Computed values

TiVAl [P63/mmc, No. 194] by r²SCAN → mean spins by Hirshfeld partitioning (V) 1.97 μB
La12Co6Pd [Im-3, No. 204] by r²SCAN → mean spins by Hirshfeld partitioning (Co) 0.83 μB
Mo5CrGa2 [P-4m2, No. 115] by r²SCAN → mean spins by Hirshfeld partitioning (Cr) 1.64 μB
Nb6MoFe [I4/mmm, No. 139] by r²SCAN → mean spins by Hirshfeld partitioning (Fe) 2.02 μB
Sc5Mg2Co2Pd [P4/mbm] by r²SCAN → mean spins by Hirshfeld partitioning (Co) 0.69 μB
Ti6MnIn2 [P-62m, No. 189] by r²SCAN → mean spins by Hirshfeld partitioning (Mn) 2.27 μB